Crystal	Space group	Functional	Result
rhombohedral ZrTeS	R3m, #160	r²SCAN+rVV10	Zr 4d contribution to N(EF) in states per eV per Zr atom 0.13; Te 5s contribution to N(EF) in states per eV per Te atom 0.001; Te 5p contribution to N(EF) in states per eV per Te atom 0.022; S 3p contribution to N(EF) in states per eV per S atom 0.035
rhombohedral InCuF6	R-3, #148	r²SCAN shifted to the HSE06 gap	zero-frequency electronic refractive index 1.65; electronic contribution to the dielectric constant 2.73; refractive index at 589 nm 1.70; Δn (long-wavelength limit) 0.021; birefringence at a wavelength of 589 nm 0.027; Vd 19
orthorhombic Ni3Sm2Si5	Ibam, #72	DFT (r2SCAN)	density of states at the Fermi level 0.24 per eV per atom
Ag2CuZnF6	P21/c	r²SCAN+U	principal component of the electric field gradient at the zinc site -3.66 ×10²¹ V/m²; EFG asymmetry parameter η at the Zn site 0.13; Zn quadrupolar coupling constant CQ (absolute value) 10.8 MHz; max. NQR freq. (Zn) 3.23 MHz